Computed values

## BaSnS3 (Pnma)
PBEsol results
median optical excitation energy: 5.120 eV